At the HISS level, a complex of a gallium dopant on a silicon site and the silicon vacancy in zinc blende Si0.5Ge0.5 (an ordered alloy, net spin 0 μB at charge -1 and 1 μB at charge -2) (remark: the same atoms are lower as another defect; the spin is unsure; the pair isn't bound at some charges) shows a total mass-weighted distortion ΔQ (-1/-2) of 2.53 amu^½ Å and a maximum displacement of any atom between the q = -1 and q = -2 geometries of 0.13 Å.

At the transition-state theory on r²SCAN-D4//PBE0-D3(BJ) level, the gas-phase reaction GeCl4 + H2S → GeCl3(SH) + HCl (remark: not checked against measurements; the barrier from the reactants' complex may be much higher) shows a decadic logarithm of the rate per molecule (s⁻¹) at T = 200 °C with 100 Pa of the co-reactant of -8.9, a decadic logarithm of the rate per molecule (s⁻¹) at T = 300 °C with 100 Pa of the co-reactant of -6.8 and a decadic logarithm of the rate per molecule (s⁻¹) at T = 400 °C with 100 Pa of the co-reactant of -5.3.

According to harmonic transition-state theory on r²SCAN+rVV10//rev-vdW-DF2, the reaction SiH3N(C(CH3)(NCH(CH3)2))(CH(CH3)2)* → SiH2N(C(CH3)(NCH(CH3)2))(CH(CH3)2)* + H* on Ni-terminated δ-Ni2Si(100) (axes b < a < c) (remark: the same calculation in rev-vdW-DF2 missed its lab check on barriers; it probably has a faster way to split) has a log₁₀(k_−1/s⁻¹), reverse step, per site with θ = 1 for each reacting adsorbate, T = 300 °C of 8.6 and a log10 of the reaction probability per incident gas molecule at 300 °C of 0.0.

According to HSE06 (relaxed in HSE06), substitutional Cl on the O site in amorphous Ga-Zn-O (Ga:Zn = 1:5) (at an O site originally bonded to Ga at 1.80 Å, Ga at 1.82 Å, Zn at 1.96 Å, Fermi level at the conduction band minimum, against ½Cl2 and ½O2) (remark: a learned potential made the glass; not checked against measurements; one site in one model; the ion has left its site, so it's more like an interstitial near a neutral vacancy; includes a lasting rearrangement of the glass) has an E_form, charge state -1 of 2.69 eV.

According to HSE06, a molybdenum dopant on a zirconium site in tetragonal zirconium(IV) oxide (with the pure elements as reservoirs) (remark: a hybrid suits this metal reservoir poorly; not checked against measurements) has an E_form (EF at midgap) of 5.46 eV, a preferred defect charge q with the electron chemical potential at mid-gap of 1 e, a ΔEf(q = +2) with the Fermi energy at the VBM of -0.19 eV, a ΔEf(q = +1) with the Fermi energy at the VBM of 2.60 eV, a ΔEf(q = 0) with the Fermi energy at the VBM of 5.66 eV and a ΔEf(q = -1) with the Fermi energy at the VBM of 10.54 eV.

According to RPBE//rev-vdW-DF2, the reaction IrH(PF3)4(g) + 23/3 NH3(g) → Ir(s) + 23/6 N2(g) + 4 PH3(g) + 12 HF(g) (remark: this method missed its lab check, putting depositions too far uphill) has a reaction energy from total electronic energies of 11.95 eV, a reaction free energy ΔG(T = 200 °C, pi = 1 bar for each gas) of 2.56 eV, a reaction free energy ΔG(T = 300 °C, pi = 1 bar for each gas) of 0.94 eV and a reaction free energy ΔG(T = 400 °C, pi = 1 bar for each gas) of -0.70 eV.

At the PBE0-D3(BJ)//ωB97X-D3(BJ) level, the reaction SiCl2(OSiH3)(g) + e⁻ → SiCl(OSiH3)⁺(g) + Cl⁻(g) + e⁻ (remark: not checked against measurements) shows a 0 K thermochemical threshold energy of 8.35 eV.

According to transition-state theory on r²SCAN+rVV10, the reaction C2H5O* + H2 → EtOH + H* at a full inhibitor layer of ethanol (bound by EtOH + OH* → C2H5O* + H2O; 5.6 per nm²) on Cu2O(100) with 5.6 bridging OH per nm² (a model of copper's native oxide) (1.43 nm² cell, gas at 10 Pa) (remark: this method missed its lab check on layers' densities and losses) has a log10(r_net / s⁻¹) per site at 150 °C, competing reactions neglected of -10.5, a log10(r_net / s⁻¹) per site at 250 °C, competing reactions neglected of -8.0, a log10(r_net / s⁻¹) per site at 350 °C, competing reactions neglected of -6.3 and a log10(r_net / s⁻¹) per site at 450 °C, competing reactions neglected of -5.0.

According to LDA on PBEsol geometries, randomly placed Cr atoms on Si sites in Cr3Si (Pm-3n) (6.2 per 100 lattice sites, or 25% of the Si sites) has a DOS at EF of 0.81 states/(eV atom).

At the r²SCAN + T-matrix and Boltzmann transport level, a lanthanum dopant on a boron site in c-boron monoarsenide (neutral, La relaxed off the site, 1e20 defects/cm³, 300 K, relaxation-time approximation) (remark: this method missed its lab check; rough, as an atom is too loosely held to be harmonic; its structure depends on the supercell's size) shows a frequency below which phonons carry 50% of the heat of 3.4 THz and a phonon mean free path at 50% cumulative thermal conductivity of 84 nm.

At the r2SCAN level, the Σ61 (650)[001] symmetric tilt grain boundary in fcc Al shows a shortest Al–Al interatomic distance of 2.54 Å.

According to ωB97M-V/C-PCM//B3LYP-D4, the aqueous cleavage of the Si-N bond of Si(NH2)3-NH2 (a cluster model of silicon nitride) by H2SO4 (3 further explicit waters, etchant at 1 mol/L, its parts already together, associative path) (remark: this method missed its lab check; the change with temperature is unreliable; ωB97M-V's Si-N barriers are far below those from measured etch rates) has a log10 of the Eyring rate constant per bond (s⁻¹) at 80 °C and 1 M preassociated etchant of 7.5 and a log10 of the Eyring rate constant per bond (s⁻¹) at 160 °C and 1 M preassociated etchant of 8.9.

At the RPBE//rev-vdW-DF2 level, CH3OH adsorbed on Al/Ir-terminated IrAl(110) (remark: the same calculation in rev-vdW-DF2 missed its lab check) shows an adsorption energy, with more negative values meaning stronger binding of -0.25 eV and an E_form (ref. CH4(g), H2O(g), H2(g)) of 1.03 eV.

According to LAK + Landauer transport, the interface formed by two C54-structured TiSi2 (001) surfaces separated by a layer of nitrogen (3.4 atoms/nm²) (listed from the bottom up, close-packed rows parallel, with a the shortest axis and c the longest) (remark: the same calculation in r2SCAN missed its lab check on sharp joins of pure metals; an idealized interface) has a resistance-area product of 1.20 fΩ m², an average reflection probability R of 39.5 % and a Landauer conductance per unit cross-sectional area of 0.3283 ×10¹⁵ S/m².

At the HSE06 on r²SCAN geometries level, a Zn atom (bonded to 4 O at 1.88 to 2.09 Å) in amorphous oxide with a metal composition of In:Ga:Zn = 1:2:1 (defect-free, quenched sample 1) (remark: such values missed their lab check; a learned potential made the glass) shows a zinc-67 quadrupolar coupling C_Q of 50.9 MHz.

According to r²SCAN+rVV10, an F atom (bonded to Ga of the surface; F-surface Ga 1.74 Å) of reacted XeF2 (split into Xe (on Zn) and 2 × F (on Ga)) on bare amorphous InGaZnO4 (coverage 0.86 per nm²) (remark: one small patch, and a learned potential made the glass; other products may be lower) has a height above the topmost non-hydrogen atom of the adsorbate-free surface of 0.3 Å.